DFT results

tetragonal GaMg<sub>8</sub>(001) (space group I4/mmm) (slab thickness = 8.8 Å) was studied in DFT (PBEsol), where its γ<sub>surf</sub> equals 0.8 J/m^2. Within vdW-DF3-opt2, the (010) surface of Au4CuGa (space group Cmmm) (5.4 Å film) (remark: doubtful: it includes the strain energy of another functional's geometry) is found to have a γ<sub>surf</sub> of 1.1 J/m^2. Within DFT (r2SCAN), cubic InCuPdHf(110) (space group F-43m) (slab thickness = 11.3 Å) is found to have a γ<sub>surf</sub> of 1.6 J/m^2. Within optPBE-vdW, rhombohedral SnZnRh<sub>4</sub>Sc<sub>2</sub>(10-10) (space group R-3m) (slab thickness = 5.1 Å) (remark: doubtful: it includes the strain energy of another functional's geometry) is found to have a γ<sub>surf</sub> of 1.8 J/m^2. trigonal RhLiRb<sub>2</sub>H<sub>6</sub>(11-20) (space group P-3m1) (slab thickness = 8.9 Å) was studied in HISS (remark: doubtful: it includes the strain energy of another functional's geometry), where its γ<sub>surf</sub> equals 0.3 J/m^2. Within r2SCAN+D3(BJ), the (110) surface of Sc4AgCu (space group P4/mmm) (6.9 Å film) is found to have a γ<sub>surf</sub> of 1.5 J/m^2. rhombohedral CaBaF<sub>2</sub>(10-10) (space group R-3m) (slab thickness = 6.3 Å) was studied in SevenNet-0+D3(BJ) (machine-learned potential), where its γ<sub>surf</sub> equals 0.4 J/m^2. Within LAK, the (101) surface of Rb2PdI6 (space group I4/m) (12.7 Å film) (remark: doubtful: it includes the strain energy of another functional's geometry) is found to have a γ<sub>surf</sub> of 0.1 J/m^2.